As measured, CdSiP2 (chalcopyrite, I-42d) has a bulk modulus of 97 GPa. Within DFT-r2SCAN, CdSiP2 (#33) is found to have a bulk modulus of 82 GPa.
Within r2SCAN+rVV10, BiO(HCO3) (P21/c) is found to have a bulk modulus of 64 GPa.
Ni6BiSb5 (#189) was studied in DFT-r2SCAN, where its bulk modulus equals 119 GPa.
Y3Si2As (#59) was studied in DFT-r2SCAN, where its bulk modulus equals 87 GPa.
Within DFT-r2SCAN, CaLaNi4Si4 (#65) is found to have a bulk modulus of 115 GPa.
Within r2SCAN+rVV10, Cs6NaPb5Br18 (#2) is found to have a bulk modulus of 20 GPa.
Within r2SCAN+rVV10, MgInAl2AsSe4 (#1) is found to have a bulk modulus of 40 GPa.
Gd8AgGa7O24 (#14) was studied in DFT-r2SCAN, where its bulk modulus equals 182 GPa.
Within DFT-r2SCAN, LiCr4N5 (#87) is found to have a bulk modulus of 239 GPa.
H2Si4C4O (#166) was studied in DFT-r2SCAN, where its bulk modulus equals 71 GPa.
Sr3LaAlNb4SiO14 (#4) was studied in DFT-r2SCAN, where its bulk modulus equals 128 GPa.
Within DFT-r2SCAN, Li2Sc2Hf2N5 (#164) is found to have a bulk modulus of 76 GPa.
Within DFT-r2SCAN, HgGeSiO5 (#15) is found to have a bulk modulus of 144 GPa.
Within DFT-r2SCAN, Ba4ZrS6 (#167) is found to have a bulk modulus of 47 GPa.
Ta2ReCo (#225) was studied in DFT-r2SCAN, where its bulk modulus equals 250 GPa.
Within DFT-r2SCAN, Ag11ScRuO4(PO4)3 (#1) is found to have a bulk modulus of 61 GPa.
Ca4Si3B18 (#119) was studied in DFT-r2SCAN, where its bulk modulus equals 127 GPa.
FeVSi2O6 (Pna21) was studied in r2SCAN+U, where its bulk modulus equals 95 GPa.
Measurements on TaO2F (Pm-3m) find a bulk modulus of 36 GPa. TaO2F (P3121) was studied in DFT-r2SCAN, where its bulk modulus equals 122 GPa.
Within DFT-r2SCAN, Y6Pd16Si7 (#225) is found to have a bulk modulus of 147 GPa.
Within r2SCAN+rVV10, Y2C2Te (#62) is found to have a bulk modulus of 81 GPa.
Na2O2 (#189) was studied in DFT-r2SCAN, where its bulk modulus equals 58 GPa.
Within DFT-r2SCAN, Mg2Be3(PO4)3(OH)·6H2O (#173) is found to have a bulk modulus of 61 GPa.
Sc2Hg4Zn (#123) was studied in DFT-PBEsol, where its bulk modulus equals 75 GPa.